DFT results

compound, system, theory, remark, initial-state oxygen 1s core-electron binding energy minus its mean value in the film without defects [eV], "initial-state contribution to the O 1s binding energy shift, referenced to the same atom with no defect present [eV]"
melt-quenched amorphous InGaZnO4 (quench rate 270 K/ps), "O atom (bonded to 1 Ga and 2 Zn; to 2 Ga and 2 Zn without the defect; 3.41 Å from the defect) at an O vacancy holding two H (charge +2; as one H on metal and a hydroxyl; the missing O was bonded to 1 In, 1 Ga and 2 Zn; nearest metals Ga at 1.8 Å, In at 2.1 Å, Zn at 2.4 Å, Zn at 2.5 Å and In at 3.5 Å)", DFT (r2SCAN), "not checked against measurements; a learned potential made the glass; without the cell's charged background, about 0.2 eV higher per unit of positive charge; with the core hole its sign may differ", 0.24, -0.20
amorphous In-Ga-Zn-O (In:Ga:Zn = 3:1:2), "O atom (neighbours Zn at 1.99 Å (which has 5 O), In at 2.06 Å (5 O), In at 2.19 Å (6 O); 2.74 Å from the defect) at interstitial H (charge -1; as H on metal; nearest metals Ga at 1.6 Å, In at 2.2 Å, Zn at 3.2 Å, Zn at 3.3 Å and Zn at 3.3 Å)", DFT (r2SCAN), "not checked against measurements; a learned potential made the glass; usually not the lowest form at this charge; without the cell's charged background, about 0.2 eV higher per unit of positive charge; with the core hole its sign may differ", -0.60, -0.53